Calculations on a surface F atom (bonded to Hf; 0.5 Å below the adsorbate-free surface's top heavy atom) beside intact adsorbed HNMe2 on fluorinated monoclinic HfO2(-111) with a surface F density of 18.3 × 10¹⁴ cm⁻² (adsorbed at a surface density of 0.76 × 10¹⁴ per cm²) with HSE06 ΔSCF on r²SCAN+rVV10 geometries (remark: its lab check passed, but had no case like this; the surface is metastable, as it has a lower form; a bond of the surface opens) yield a core-level F 1s binding energy (from the vacuum level of the adsorbate-free surface, calibrated to one measured line) of 691.15 eV.

With HSE06 ΔSCF on HSE06+D3(BJ) geometries, we obtain for an added F atom (bonded to 2 Al at 1.77 to 2.04 Å with an angle of 126°; 2.0 Å into the amorphous Al2O3 from the interface) at an O dangling bond (backed by two Al) with F in place of the O (charge 0; 2.0 Å into the amorphous Al2O3 from the interface) in a stack of a-Al2O3/ML-MoS2 (remark: atoms' shifts narrowly missed their lab check; one small model of the interface) a core-level F 1s binding energy (from the valence band maximum of monolayer MoS2, calibrated to one measured line) of 684.46 eV.

With HSE06 ΔSCF on r²SCAN+rVV10 geometries, we obtain for an F atom (bonded to Si of the surface; one of 2 alike) of reacted WF6 (split into F4W (on N) and 2 × F (on Si)) on bare (10-10) face of beta-Si3N4 (adsorbed at a surface density of 0.76 × 10¹⁴ per cm²) (remark: its lab check passed, but had no case like this; other products may be lower) a core-level F 1s binding energy (from the vacuum level of the adsorbate-free surface, calibrated to one measured line) of 692.04 eV.

Calculations on an added F atom (bonded to 1 Ti at 2.03 Å and 2 Hf at 2.10 to 2.24 Å; 1.7 Å into the amorphous HfO2 from the electrode's outer plane) at interstitial F (1.7 Å into the amorphous HfO2 from the electrode's outer plane) in a stack of amorphous HfO2 sandwiched between TiN(001) electrodes with r²SCAN ΔSCF (remark: atoms' shifts narrowly missed their lab check; one small model of the interface; the stack has a lower, rebuilt form; includes a wider rearrangement of the stack; atoms move off their sites; the oxide's binding energies are probably too high) yield a core-level F 1s binding energy (from the Fermi level, calibrated to one measured line) of 686.42 eV.

Calculations on an F atom (in F5W; bonded to W; F-W 1.87 Å) of the adsorbed product of the step WF6 → WF5* + F* on bare Pd(111) (coverage 0.95 per nm²) with r²SCAN ΔSCF on r²SCAN+rVV10 geometries (remark: its lab check passed, but had no case like this; the product may have lower forms; a charge-transfer final state, so the main line may lie higher) yield a core-level F 1s binding energy (from the Fermi level, calibrated to one measured line) of 683.22 eV.

With HSE06 ΔSCF on HSE06+D3(BJ) geometries, we obtain for an added F atom (bonded to 2 Mo at 2.12 to 2.13 Å with an angle of 95°; 1.8 Å into the monolayer MoS2 from the interface) at an S vacancy with added 2 F (charge -1; spin moment 1 μB; 0.7 Å into the monolayer MoS2 from the interface) in a stack of a-SiO2/ML-MoS2 (remark: atoms' shifts narrowly missed their lab check; one small model of the interface; the mean of any spin-split line; includes a wider rearrangement of the stack; atoms move off their sites) a core-level F 1s binding energy (from the valence band maximum of monolayer MoS2, calibrated to one measured line) of 683.02 eV.

Calculations on an F atom (bonded to C of the surface) of reacted ClF3 (split into ClF (with no bond to the surface), CH3F (with CH3 from the slab, with no bond to the surface) and F (on Si)) on (111)-oriented silicon with its outermost atoms capped 1:1 by CH3 (adsorbed at a surface density of 0.87 × 10¹⁴ per cm²) with r²SCAN ΔSCF on r²SCAN+rVV10 geometries (remark: other products may be lower; less sure, as electrons probably drifted into a level that the hole pulls down) yield a core-level F 1s binding energy (from the vacuum level of the adsorbate-free surface, calibrated to one measured line) of 691.47 eV.

Calculations on an F atom (in F4W; bonded to W; accepting an H bond from O; one of 3 alike) of the adsorbed product of the step O-H* + O-WF5* → (O)2WF4* + HF (earlier: WF6 binds at O-H and loses F as HF) on a-InGaZnO4 functionalized with OH at 6.9 groups/nm² (adsorbed at a surface density of 0.86 × 10¹⁴ per cm²) with r²SCAN ΔSCF on r²SCAN+rVV10 geometries (remark: its lab check passed, but had no case like this; one small patch, and a learned potential made the glass; the surface is metastable, as it has a lower form; the product may have lower forms) yield a core-level F 1s binding energy (from the vacuum level of the adsorbate-free surface, calibrated to one measured line) of 689.93 eV.

Calculations on an added F atom (bonded to 3 In at 2.30 to 2.35 Å; 3.3 Å into the amorphous In2O3 from the interface) at an O vacancy with added 2 F (charge 0; 5.5 Å into the amorphous In2O3 from the interface) in a stack of all-amorphous HfO2-on-In2O3 stack with HSE06 ΔSCF (remark: atoms' shifts narrowly missed their lab check; one small model of the interface; includes a wider rearrangement of the stack) yield a core-level F 1s binding energy (from the valence band maximum of amorphous In2O3, calibrated to one measured line) of 681.26 eV.

With r²SCAN ΔSCF on r²SCAN+rVV10 geometries, we obtain for an F atom (bonded to 2 La of the surface) of reacted ClF3 (split into ClF (on La) and 2 × F (on La)) on bare hexagonal La2O3(0001) (coverage 0.83 per nm²) (remark: its lab check passed, but had no case like this; other products may be lower; a little less sure, as it converged slowly) a core-level F 1s binding energy (from the vacuum level of the adsorbate-free surface, calibrated to one measured line) of 688.58 eV.

Calculations on a surface F atom (bonded to 2 Zn, and to In of the adsorbate; 0.1 Å below the adsorbate-free surface's top heavy atom) beside reacted InMe3 (split into C2H6In (on F and O) and CH3 (on Zn)) on wurtzite ZnO(10-10) face after fluorination to 11.9 F atoms per nm² (adsorbed at a surface density of 0.75 × 10¹⁴ per cm²) with HSE06 ΔSCF on r²SCAN+rVV10 geometries (remark: its lab check passed, but had no case like this; the surface is metastable, as it has a lower form; other products may be lower) yield a core-level F 1s binding energy (from the vacuum level of the adsorbate-free surface, calibrated to one measured line) of 691.16 eV.

With HSE06 ΔSCF on r²SCAN+rVV10 geometries, we obtain for an F atom (bonded to B, and to Mg of the surface; one of 2 alike) of intact adsorbed BF3 on clean (100)-oriented MgO surface (adsorbed at a surface density of 0.71 × 10¹⁴ per cm²) (remark: its lab check passed, but had no case like this) a core-level F 1s binding energy (from the vacuum level of the adsorbate-free surface, calibrated to one measured line) of 690.88 eV.

Calculations on an F atom (bonded to W, and to Ta of the surface; F-W 2.10 Å, F-surface Ta 2.13 Å; one of 4 alike) of intact adsorbed WF6 on distorted, bare (100) slab of cubic TaN (adsorbed at a surface density of 0.65 × 10¹⁴ per cm²) with RPBE ΔSCF on r²SCAN+rVV10 geometries (remark: its lab check passed, but had no case like this; the thin slab distorts; the surface is metastable, as it has a lower form; a lower magnetic state wasn't used; the slab is probably too thin, so it may be 0.4 eV off; a bond of the surface opens) yield a core-level F 1s binding energy (from the Fermi level, calibrated to one measured line) of 685.23 eV.

With PBEsol ΔSCF on r²SCAN+rVV10 geometries, we obtain for an F atom (bonded to 3 Ta of the surface; one of 4 alike) of reacted hexafluorobutadiene (split into 4 × F (on Ta) and C4F2 (on Ta)) on clean Ta(110) (adsorbed at a surface density of 0.81 × 10¹⁴ per cm²) (remark: its lab check passed, but had no case like this; other products may be lower) a core-level F 1s binding energy (from the Fermi level, calibrated to one measured line) of 685.38 eV.

With r²SCAN ΔSCF on HSE06 geometries, we obtain for an added F atom (bonded to 1 Si at 1.61 Å; 0.5 Å into the amorphous Si2N2O from the interface) at a Si dangling bond (backed by three Si) with added F (charge 0; 0.3 Å into the Si from the interface) in a stack of Si2N2O on (001)-oriented Si (remark: atoms' shifts narrowly missed their lab check; one small model of the interface) a core-level F 1s binding energy (from the valence band maximum of Si, calibrated to one measured line) of 685.44 eV.

With HSE06 ΔSCF on r²SCAN+rVV10 geometries, we obtain for an F atom (in C5HF6O2; bonded to C; F-C 1.34 Å; one of 3 alike) of reacted hexafluoroacetylacetone (enol) (split into C5HF6O2 (on Ga and N) and H (on N)) on clean (10-10)-oriented GaN surface (adsorbed at a surface density of 1.01 × 10¹⁴ per cm²) (remark: its lab check passed, but had no case like this; other products may be lower) a core-level F 1s binding energy (from the vacuum level of the adsorbate-free surface, calibrated to one measured line) of 692.42 eV.

Calculations on an F atom (bonded to C; one of 7 alike) of intact adsorbed octafluorocyclobutane on hydroxylated monoclinic ZrO2 (-111) facet with 4.5 μ-OH groups per nm² (adsorbed at a surface density of 0.75 × 10¹⁴ per cm²) with PBEsol ΔSCF on r²SCAN+rVV10 geometries (remark: its lab check passed, but had no case like this) yield a core-level F 1s binding energy (from the vacuum level of the adsorbate-free surface, calibrated to one measured line) of 694.09 eV.

With PBEsol ΔSCF on r²SCAN+rVV10 geometries, we obtain for a surface F atom (bonded to Al; level with the adsorbate-free surface's top heavy atom; one of 5 alike) beside intact adsorbed AlCl3 on (0001) surface of AlN with three fluorine atoms for every four outermost aluminum atoms (adsorbed at a surface density of 1.00 × 10¹⁴ per cm²) (remark: its lab check passed, but had no case like this; the slab has an unscreened polarization field; partly dissociated, with a bond stretched by over 18%; the slab's own field lowers the top's lines by roughly 0.55 eV against the substrate's; at best metastable, as a reacted form is lower; a bond of the surface opens) a core-level F 1s binding energy (from the vacuum level of the adsorbate-free surface, calibrated to one measured line) of 690.17 eV.

Calculations on an added F atom (bonded to 3 Hf at 2.20 to 2.31 Å; 2.1 Å into the amorphous HfO2 from the interface) at an O vacancy with added 2 F (charge +2; 1.5 Å into the amorphous HfO2 from the interface) in a stack of all-amorphous HfO2-on-InGa3Zn2O8 stack with HSE06 ΔSCF (remark: atoms' shifts narrowly missed their lab check; one small model of the interface; includes a wider rearrangement of the stack) yield a core-level F 1s binding energy (on a scale that puts the mean O 1s line of the amorphous HfO2 at 531 eV, calibrated to one measured line of each element) of 686.72 eV.

Calculations on an F atom (bonded to N; one of 3 alike) of intact adsorbed NF3 on clean Co(0001) (adsorbed at a surface density of 1.19 × 10¹⁴ per cm²) with RPBE ΔSCF on r²SCAN+rVV10 geometries (remark: its lab check passed, but had no case like this; at best metastable, as a reacted form is lower) yield a core-level F 1s binding energy (from the Fermi level, calibrated to one measured line) of 685.75 eV.

Calculations on an added F atom (bonded to 1 Hf at 2.11 Å and 1 Zr at 2.16 Å with an angle of 125°; 0.7 Å into the orthorhombic Hf0.5Zr0.5O2 from the interface) at an O vacancy with added F (charge -1; 0.7 Å into the orthorhombic Hf0.5Zr0.5O2 from the interface) in a stack of (100)-oriented orthorhombic Hf0.5Zr0.5O2 on amorphous SiO2 with r²SCAN ΔSCF on HSE06 geometries (remark: atoms' shifts narrowly missed their lab check; one small model of the interface; the alloy is an ordered stand-in) yield a core-level F 1s binding energy (from the valence band maximum of orthorhombic Hf0.5Zr0.5O2, calibrated to one measured line) of 682.71 eV.